Calculated properties

We ran transition-state theory on r2SCAN+rVV10 on the reaction O-H* + RuO4 → O-RuO3(OH)* at a full inhibitor layer of butylphosphonic acid (bound by BuPO3H2 + OH* → PC4H10O3* + H2O; 3.4 per nm²), less one molecule per cell, on amorphous SiO2 with 4.1 OH per nm² (1.45 nm² cell, gas at 10 Pa) (remark: not checked against measurements; an unconfirmed saddle; one patch of a glass that a learned potential made; the product can fall back, so it assumes a further step that takes 1 s; the slab has a lower form; with estimated vibrations) and found that its log10 of the net rate per site in s⁻¹, ignoring competing reactions (150 °C) is -20.4, its log10 of the net rate per site in s⁻¹, ignoring competing reactions (250 °C) is -18.8 and its log10 of the net rate per site in s⁻¹, ignoring competing reactions (350 °C) is -17.7.